Crystal	Space group	System	Method	Result
tetragonal AgZnAsO₄	I-4	-	DFT-PBEsol	formation energy from the elements -1.08 eV per atom
Pd8Cu	I4/mmm	(110) surface, 17.3 Å film	DFT-PBEsol	surface energy σ 1.89 J/m²